Computed values

We ran DFT-LDA on a neutral vacancy on the O sublattice (V_O) (site 2 of 2) in Ag3In2BiO6 (C2/m, No. 12) (36-atom cell, from the pure elements) (remark: doubtful: it includes the strain energy of another functional's geometry) and found that its formation energy is 3.98 eV.
When FeCo3 (P4/mmm) is calculated with r2SCAN+rVV10, the DOS within ~0.4 eV of EF is 0.699 states/eV per atom, the DOS spin polarization near EF is -64.44 % and the maximum atom-resolved spin moment is 2.896 Bohr magnetons.
We ran MACE-MPA-0+D3(BJ) (machine-learned potential) on a neutral Pb vacancy in BaCa2PbO (P4/mmm) (30-atom cell, from the pure elements) and found that its formation energy is 2.60 eV.
We ran DFT (PBE) on Cd-site In (In_Cd) (next to 6 Se) in ordered CdSe0.75S0.25 (Pm-3m, No. 221) (25% In) and found that its DOS within ~0.4 eV of EF is 0.138 states/eV per atom.
When Ga substituting for Si in TiSiO4 (C2) (1 in 6) is calculated with DFT (PBEsol), the substitution energy E_sub is 5.66 eV.
We ran DFT (PBEsol) on Ru-site Au (Au_Ru) (next to 6 Pt and 6 Ru) in Ru2Pt (R32, No. 155) (1 in 16) and found that its DOS within ~0.4 eV of EF is 1.164 states/eV per atom.
When a neutral Se-on-S antisite defect (Se_S) in ordered WS0.5Se1.5 (P-6m2, No. 187) (36-atom cell, from the pure elements) is calculated with DFT-LDA (remark: doubtful: it includes the strain energy of another functional's geometry), the formation energy is 0.81 eV.
We ran PET-OMat-S (machine-learned potential) on GaAlNP (P3m1, No. 156) and found that its C44 is 50.64 GPa, its Hill-averaged Poisson ratio is 0.276, its empirically predicted hardness HV is 8.316 GPa, its longitudinal sound speed in the polycrystalline material is 6.876 km s⁻¹, its isotropic aggregate VS is 3.825 km s⁻¹ and its ΘD (elastic) is 507.3 K.
When the (11-20) surface of NbSiC2 (R3m) (9.6 Å film) is calculated with DFT (PBE), the vacuum work function is 3.94 eV.
We ran r2SCAN+D3(BJ) on Y5In3O12 (P1, No. 1) and found that its ΔE_mix vs. Pbcn In2O3 and Pbcn Y2O3 is 1.528 meV per atom.
We ran MS2 on PdAu3 (Fm-3m, No. 225) and found that its DOS within ~0.4 eV of EF is 0.341 states/eV per atom.
When a 2D slab of tetragonal tin(II) oxide (1 layer) is calculated with optB88-vdW, the heat of formation is -1.35 eV per atom.
We ran DFT (PBE) on S substituting for As in ScAlAs2 (R-3m) (25% S) and found that its length of lattice vector a is 3.758 Å, its lattice constant c is 19.08 Å, its average nearest-neighbor distance at the 6-coordinate dopant site is 2.741 Å and its change in cell volume per atom is -1.284 %.
We ran r2SCAN meta-GGA on a neutral vacancy on the Cu sublattice (V_Cu) in TiNbCuAl5 (P4/mmm, No. 123) (32-atom cell) and found that its DOS within ~0.4 eV of EF is 0.634 states/eV per atom.
When a neutral Ga-on-In antisite defect (Ga_In) (next to 4 As) in ordered In0.75Ga0.25As0.5Sb0.5 (P-4m2, No. 115) (32-atom cell) is calculated with DFT (PBE), the avg. 1NN radial relaxation around the defect (+ outward, − inward) is -0.134 Å and the largest host-atom relaxation distance is 0.135 Å.
When a (001) thin film of Hf3C2N (about 14 Å thick) is calculated with DFT (PBEsol), the DOS within ~0.2 eV of EF is 0.163 states/eV per atom.
We ran r2SCAN meta-GGA on Pt2PdNiSi4 (Pm, No. 6) (remark: doubtful: it includes the strain energy of another functional's geometry) and found that its heat of formation is -0.59 eV per atom.
When KCuS2 (Cmcm, No. 63) is calculated with DFT (PBEsol) (remark: without LO-TO splitting), the highest optical phonon frequency at Γ is 405 cm^-1.
We ran DFT (PBEsol) on IrPdSi2 (Pmn21) and found that its DOS within ~0.4 eV of EF is 0.191 states/eV per atom.
When the (11-20) surface of Mg2AsI (R3m) (8.8 Å film) is calculated with PET-MAD-S 1.6+D3(BJ) (machine-learned potential), the surface energy per unit area is 0.43 J/m2.
We ran rev-vdW-DF2 on Sb-site As (As_Sb) (next to 6 Te) in GeSb2STe3 (R3m, No. 160) (1 in 8) and found that its substitution energy E_sub is 0.26 eV.
When a sheet of BiSbSTe2 (R3m) (2 layers) is calculated with HSE06 hybrid DFT (remark: doubtful), the ionization potential (IP) is 6.26 eV.
When LaPd2Ge2 (I4/mmm) is calculated with rVV10, the DOS within ~0.4 eV of EF is 0.588 states/eV per atom.
We ran r2SCAN meta-GGA on a neutral vacancy on the Ba sublattice (V_Ba) in cubic perovskite BaMoO3 (Pm-3m, No. 221) (40-atom cell) and found that its DOS within ~0.4 eV of EF is 0.369 states/eV per atom.